DFT results

Calculations on an isolated sheet of Se4SnZr (under an in-plane biaxial strain of +1.6%) with r2SCAN meta-GGA yield a work function Φ of 6.2 eV.

With DFT-LDA, we obtain for an isolated sheet of Cu3GeSe4 (remark: doubtful) a work function Φ of 5.2 eV.

With DFT (PBE), we obtain for an isolated sheet of ReS4W a work function Φ of 4.3 eV.

With revPBE, we obtain for an isolated sheet of SSeTi a work function Φ of 5.4 eV.

With DFT-LDA, we obtain for an isolated sheet of Se4TaW (under an in-plane biaxial strain of +0.75%) a work function Φ of 5.6 eV.

With r2SCAN meta-GGA, we obtain for an isolated sheet of HfSe2Te2Zr a work function Φ of 5.1 eV.

With r2SCAN meta-GGA, we obtain for an isolated sheet of MoReS4 (at the lattice parameters of ReMoSe4) a work function Φ of 4.6 eV.

With DFT (PBEsol), we obtain for a sheet of TiSnSe4 (-0.75% biaxial strain in its plane) a work function Φ of 5.6 eV.

With MS2, we obtain for a sheet of WReSe4 a work function Φ of 4.4 eV.

With DFT (PBEsol), we obtain for an isolated sheet of AuGaSeTe (remark: doubtful) a work function Φ of 4.7 eV.

Calculations on an isolated sheet of CdO with DFT (PBE) yield a work function Φ of 4.3 eV.

Calculations on an isolated sheet of GePbSe2Te with r2SCAN meta-GGA (remark: doubtful) yield a work function Φ of 6.0 eV.

With optB86b-vdW, we obtain for an isolated sheet of Cl5Sn a work function Φ of 7.0 eV.

With DFT (PBEsol), we obtain for a sheet of Ti2S3Se a work function Φ of 5.6 eV.

Calculations on an isolated sheet of Nb4S4Si with WC (remark: doubtful) yield a work function Φ of 5.4 eV.

With r2SCAN meta-GGA, we obtain for a sheet of C (+0.75% uniaxial strain in its plane, at right angles to a shortest lattice vector) (remark: doubtful) a work function Φ of 4.3 eV.

Calculations on an isolated sheet of S3SeV2 (under an in-plane biaxial strain of +2%) with DFT (PBEsol) (remark: doubtful) yield a work function Φ of 5.7 eV.

Calculations on an isolated sheet of NbS4Ta with HSE06 hybrid DFT (remark: doubtful: this k-mesh is coarse for a metal) yield a work function Φ of 6.1 eV.

Calculations on an isolated sheet of O2SiV2 with RPBE (remark: doubtful) yield a work function Φ of 5.3 eV.

Calculations on an isolated sheet of Te2V with DFT (PBEsol) yield a work function Φ of 5.1 eV.

With DFT (PBEsol), we obtain for an isolated sheet of MoTe2 (under an in-plane biaxial strain of +3%) a work function Φ of 4.7 eV.

Calculations on an isolated sheet of SSe3Ti2 with PBE+D3(BJ) yield a work function Φ of 5.4 eV.

With DFT-LDA, we obtain for an isolated sheet of SnTe4Zr a work function Φ of 5.4 eV.

Calculations on an isolated sheet of PtSe2Te2Ti (uniaxially strained by +1% along a shortest lattice vector) with DFT-LDA (remark: doubtful) yield a work function Φ of 4.5 eV.